transition-state theory on ωB97M-V//r2SCAN+rVV10 run on a-Si₃N₄ with 4.3 NH₂/nm² and 4.3 NH/nm², H2O adsorbed on a full inhibitor layer of pivalic acid (bound by tBuCOOH + NH2* → C5H9O2* + NH3; 3.4 per nm²), 1.16 nm² surface unit cell, gas-phase pressure of 10 Pa (remark: r2SCAN+rVV10 missed its lab check on layers' densities and losses; one patch of a glass that a learned potential made; the slab has a lower form) finished: log10 of the equilibrium site occupancy (fraction of sites) by the intact molecule at 250 °C, neglecting reactions = -8.5
r2SCAN run on the (212) twin boundary in rutile TiO2 (remark: not checked against measurements) finished: bulk cleavage energy on the grain boundary planes = 2.96 J/m²
r2SCAN+rVV10 run on amorphous SiO2 with 4.1 OH per nm², reaction O-SiMe2(NMe2)* + H2O → O-SiMe2(OH)* + HNMe2 (co-reactant's ligand exchange; following O-H* + SiMe2(NMe2)2 → O-SiMe2(NMe2)* + HNMe2; the grafted Si is bonded to one O of the surface), 1.45 nm² cell (remark: not checked against measurements; one patch of a glass that a learned potential made) finished: pre-reaction adsorption energy, negative when bound = -0.58 eV, ΔE_rxn from the separated reactants to the separated products = -0.43 eV, energy of reaction from isolated reactants to adsorbed products, before any product desorbs = -0.79 eV, product desorption energy = 0.35 eV
HSE06 ΔSCF on r2SCAN+rVV10 geometries run on amorphous HfO2 with 6.7 OH per nm², C atom (bonded to H and 3 F) of intact adsorbed CHF3, coverage 0.84 per nm² (remark: not checked against measurements; one small patch, and a learned potential made the glass) finished: C 1s BE relative to that of C coordinated to H and 3 F in CHF₃ vapor = -1.70 eV
r2SCAN ΔSCF run on InGaZnO₄ quenched into the amorphous state at 3 K ps⁻¹, Zn atom (neighbours O at 1.85, 1.87 and 2.00 Å; nearest metal Ga at 3.04 Å; 2.22 Å from the defect) at an O vacancy (charge +2; the missing O was bonded to 1 In, 1 Ga and 2 Zn; nearest metals Zn at 2.2 Å, In at 2.5 Å, Ga at 2.7 Å, Zn at 3.0 Å and In at 3.5 Å) (remark: not checked against measurements; a learned potential made the glass; includes a lasting rearrangement of the glass; without the cell's charged background, about 0.2 eV higher per unit of positive charge) finished: zinc 2p core-level binding energy minus its mean value in the film without defects = 1.07 eV
r2SCAN on r2SCAN+rVV10 geometries run on free-standing (101) slab of tetragonal (P42/nmc) ZrO₂ with 5 cation layers, hkl in the 3.6 × 3.6 × 5.2 Å cell setting, 6 H₂O/45 Å² adsorbed on each face (remark: not checked against measurements; some molecules are loosely bound and turn easily; sensitive to the arrangement of H) finished: absolute electrostatic potential energy difference between the vacuum regions on either side of the slab = 0.02 eV
rev-vdW-DF2 run on NH₃(ads) → NH₂(ads) + H(ads) on Si-terminated PtSi(011) (axes b < a < c) (remark: this method missed its lab check) finished: Ea from the adsorbed reactant = 0.86 eV, ETS relative to the gas-phase reactant = -0.32 eV
PBEsol ΔSCF on HSE06 geometries run on amorphous Al₂O₃ on an amorphous InGa₃Zn₂O₈ substrate, O atom (bonded to 1 Al at 1.84 Å and 2 Ga at 1.84 to 1.94 Å; 0.5 Å into the amorphous Al2O3 from the interface) in a stack (remark: atoms' shifts narrowly missed their lab check; one small model of the interface; includes this model's interface dipole) finished: O 1s XPS peak shift towards higher binding energy from the average position inside the amorphous InGa₃Zn₂O₈ = 0.22 eV, initial-state contribution to the O 1s core-level shift relative to the mean line inside the amorphous InGa₃Zn₂O₈ = -0.27 eV, final-state (relaxation) component of the O 1s chemical shift referenced to the mean peak position inside the amorphous InGa₃Zn₂O₈ = 0.49 eV
rev-vdW-DF2//r2SCAN+rVV10 run on bare Ru(0001), reaction Hf(NMe2)4 → Hf(NMe2)3* + NMe2* (Hf(NMe2)4 = tetrakis(dimethylamido)hafnium) at a full inhibitor layer of diethyl sulfide (bound by Et2S → C2H5S* + C2H5*; 2.5 per nm²), less one molecule per cell,, 1.57 nm² cell (remark: not checked against measurements; the inhibitors move aside, over an unknown barrier) finished: reaction energy with the products still adsorbed, referenced to the separated reactants = -0.64 eV
r2SCAN run on (211) Cu surface (space group Fm-3m), surface relaxed with 1×1 periodicity, 15.3 Å slab terminated at a 0.73 Å interplanar gap finished: E_vac − EF = 4.5 eV [lab value: Cu (Fm-3m): work function 4.7 eV (approximate value, photoelectric)]
PBEsol (partly with r2SCAN force constants) + T-matrix and Boltzmann transport run on wurtzite AlN (space group P6₃mc), point defect Hf_Al, defect charge +1, conc. 1E20 cm-3, w/o free-carrier scattering, directional avg. (remark: the same calculation in r2SCAN missed its lab check on dopants that give free carriers; the defect's scattering is probably a little low) finished: relative lowering of the 300 K lattice thermal conductivity = 66 %, increase in thermal resistivity at 300 K = 6.3 m K/kW
RPBE on rescaled rev-vdW-DF2 geometries run on Si_Al in Al(111) (site depth 2.4 Å) (remark: the same calculation in rev-vdW-DF2 missed its lab check on pure metals) finished: formation energy of substitutional Si on the Al site (referenced to the elemental solids) = 0.44 eV, impurity segregation energy, E(this site) − E(same site type 4.7 Å deep) = -0.05 eV